Computed values

According to r2SCAN meta-GGA, an O atom (bonded to 1 In, 1 Ga and 1 Zn; 2.98 Å from the defect) at interstitial H (charge +1; as a hydroxyl; nearest metals Zn at 2.6 Å, In at 2.6 Å, In at 2.7 Å, Zn at 2.9 Å and Ga at 3.2 Å) in a-InGaZnO4 obtained at a quenching rate of 270 K ps⁻¹ (remark: such values missed their lab check; a learned potential made the glass; includes a lasting rearrangement of the glass) has a ¹⁷O NMR quadrupolar coupling parameter C_Q of 3.36 MHz and a quadrupolar asymmetry of 0.12. At the HSE06 on r²SCAN geometries level, an O atom (bonded to 1 In and 3 Zn; 3.23 Å from the defect) at an O vacancy (charge +2; the missing O was bonded to 1 In and 3 Zn; nearest metals Zn at 1.9 Å, Zn at 2.3 Å, In at 2.3 Å, Zn at 2.6 Å and Zn at 2.9 Å) in In-Zn-O in the amorphous phase (In:Zn at. ratio 1:2) (remark: such values missed their lab check; a learned potential made the glass) shows a ¹⁷O NMR quadrupolar coupling parameter C_Q of 3.63 MHz. According to LAK on r²SCAN geometries, an O atom (bonded to 3 Ga; 3.55 Å from the defect) at interstitial H (charge -1; as a hydroxyl; nearest metals Ga at 2.4 Å, Ga at 2.4 Å, Ga at 2.6 Å, Ga at 2.6 Å and Ga at 2.6 Å) in amorphous Ga2O3 (remark: such values missed their lab check; a learned potential made the glass; metals trap two of the electrons; includes a lasting rearrangement of the glass) has a ¹⁷O NMR quadrupolar coupling parameter C_Q of 4.59 MHz. At the HSE06 on r²SCAN geometries level, an O atom (bonded to 4 Zn; 3.71 Å from the defect) at an O vacancy holding one H (charge +1; as H on metal; the missing O was bonded to 1 Ga and 2 Zn; nearest metals Ga at 1.8 Å, Zn at 2.1 Å, Zn at 2.8 Å, Zn at 3.2 Å and Zn at 3.3 Å) in amorphous In-Ga-Zn oxide (In:Ga:Zn = 1:1:4) (remark: such values missed their lab check; a learned potential made the glass) shows a ¹⁷O NMR quadrupolar coupling parameter C_Q of -2.25 MHz. According to LAK on r²SCAN geometries, an O atom (bonded to 2 In and 1 Ga; 2.72 Å from the defect) at an O vacancy holding one H (charge +1; as H on metal; the missing O was bonded to 2 In and 2 Ga; nearest metals Ga at 1.8 Å, In at 2.2 Å, Ga at 2.3 Å, In at 2.4 Å and Ga at 3.4 Å) in In-Ga-O in the amorphous phase (In:Ga at. ratio 2:1) (remark: such values missed their lab check; a learned potential made the glass; the structure isn't a minimum in HSE06) has a ¹⁷O NMR quadrupolar coupling parameter C_Q of 4.79 MHz. At the LAK on r²SCAN geometries level, an O atom (of a hydroxyl; neighbours Zn at 2.03 Å (which has 4 O), Zn at 2.07 Å (5 O), Zn at 2.24 Å (4 O); H at 0.993 Å; 0.99 Å from the defect) at interstitial H (charge -1; as a hydroxyl; nearest metals Zn at 2.2 Å, Zn at 2.3 Å, Zn at 2.3 Å, Zn at 2.4 Å and Zn at 2.5 Å) in Ga-Zn-O in the amorphous phase (Ga:Zn at. ratio 1:5) (remark: such values missed their lab check; a learned potential made the glass; it may ionize in a larger cell; metals trap two of the electrons, and in HSE06 such forms are almost never as stable as charge +1) shows a ¹⁷O NMR quadrupolar coupling parameter C_Q of -5.40 MHz and a quadrupolar asymmetry of 0.40. According to LAK on r²SCAN geometries, an O atom (bonded to 3 In and 1 Zn; 3.98 Å from the defect) at interstitial H (charge +1; as a hydroxyl; nearest metals Zn at 2.5 Å, In at 2.6 Å, In at 2.6 Å, In at 3.0 Å and Zn at 3.2 Å) in In-Zn-O in the amorphous phase (In:Zn at. ratio 5:1) (remark: such values missed their lab check; a learned potential made the glass) has a ¹⁷O NMR quadrupolar coupling parameter C_Q of -1.91 MHz. At the HSE06 on r²SCAN geometries level, an O atom (bonded to 2 Ga and 1 Zn; 3.32 Å from the defect) at an O vacancy holding two H (charge +2; as one H on metal and a hydroxyl; the missing O was bonded to 2 Ga and 2 Zn; nearest metals Ga at 1.7 Å, Ga at 2.3 Å, Zn at 2.4 Å, Zn at 2.5 Å and Ga at 3.5 Å) in Ga-Zn-O in the amorphous phase (Ga:Zn at. ratio 2:1) (remark: such values missed their lab check; a learned potential made the glass) shows a ¹⁷O NMR quadrupolar coupling parameter C_Q of 5.81 MHz. At the HSE06 on r²SCAN geometries level, an O atom (bonded to 2 In and 2 Zn; 3.30 Å from the defect) at interstitial H (charge -1; as a hydroxyl; nearest metals Zn at 2.3 Å, In at 2.6 Å, Ga at 2.8 Å, In at 2.9 Å and Zn at 3.0 Å) in amorphous phase of In-Ga-Zn-O with 5:1:3 cation stoichiometry (remark: such values missed their lab check; a learned potential made the glass; it may ionize in a larger cell; metals trap two of the electrons, and in HSE06 such forms are almost never as stable as charge +1) shows a ¹⁷O NMR quadrupolar coupling parameter C_Q of -2.36 MHz. At the r2SCAN meta-GGA level, an O atom (bonded to 1 In, 2 Ga and 1 Zn at 1.86 to 2.23 Å) in amorphous phase of In-Ga-Zn-O with 1:2:1 cation stoichiometry (defect-free, quenched sample 5) (remark: such values missed their lab check; a learned potential made the glass) shows a ¹⁷O NMR quadrupolar coupling parameter C_Q of 4.44 MHz and a quadrupolar asymmetry of 0.20. According to r2SCAN meta-GGA, an O atom (bonded to 2 Ga and 2 Zn; to 2 Ga and 1 Zn without the defect; 1.59 Å from the defect) at an O vacancy (charge +2; the missing O was bonded to 3 Ga; nearest metals Ga at 1.8 Å, Ga at 1.8 Å, Ga at 2.3 Å, Zn at 3.3 Å and Zn at 3.4 Å) in Ga-Zn-O in the amorphous phase (Ga:Zn at. ratio 1:1) (remark: such values missed their lab check; a learned potential made the glass; includes a lasting rearrangement of the glass) has a ¹⁷O NMR quadrupolar coupling parameter C_Q of -3.14 MHz and a quadrupolar asymmetry of 0.73. According to HSE06 on r²SCAN geometries, an O atom (bonded to 1 In, 1 Ga and 1 Zn at 1.85 to 2.17 Å) in amorphous phase of In-Ga-Zn-O with 4:1:1 cation stoichiometry (defect-free, quenched sample 6) (remark: such values missed their lab check; a learned potential made the glass) has a ¹⁷O NMR quadrupolar coupling parameter C_Q of 2.75 MHz. According to r2SCAN meta-GGA, an O atom (bonded to 1 In and 2 Zn at 1.86 to 2.04 Å) in amorphous phase of In-Ga-Zn-O with 2:1:3 cation stoichiometry (defect-free, quenched sample 3) (remark: such values missed their lab check; a learned potential made the glass) has a ¹⁷O NMR quadrupolar coupling parameter C_Q of 4.69 MHz and a quadrupolar asymmetry of 0.74. According to LAK on r²SCAN geometries, an O atom (bonded to 3 In; 2.57 Å from the defect) at interstitial H (charge -1; as H on metal; nearest metals In at 1.9 Å, In at 2.0 Å, In at 2.8 Å, In at 3.0 Å and In at 3.3 Å) in amorphous In2O3 (remark: such values missed their lab check; a learned potential made the glass; usually not the lowest form at this charge) has a ¹⁷O NMR quadrupolar coupling parameter C_Q of 3.56 MHz. According to r2SCAN meta-GGA, an O atom (bonded to 3 In and 1 Zn; 2.61 Å from the defect) at an O vacancy (charge +2; the missing O was bonded to 4 In; nearest metals In at 2.4 Å, In at 2.4 Å, In at 2.7 Å, In at 2.9 Å and Zn at 3.6 Å) in In-Zn-O in the amorphous phase (In:Zn at. ratio 2:1) (remark: such values missed their lab check; a learned potential made the glass) has a ¹⁷O NMR quadrupolar coupling parameter C_Q of 4.41 MHz and a quadrupolar asymmetry of 0.52. According to HSE06 on r²SCAN geometries, an O atom (bonded to 2 In and 1 Ga; 2.85 Å from the defect) at interstitial H (charge +1; as a hydroxyl; nearest metals Ga at 2.5 Å, In at 2.6 Å, In at 2.7 Å, In at 2.8 Å and In at 2.8 Å) in amorphous phase of In-Ga-Zn-O with 3:2:1 cation stoichiometry (remark: such values missed their lab check; a learned potential made the glass) has a ¹⁷O NMR quadrupolar coupling parameter C_Q of -2.76 MHz.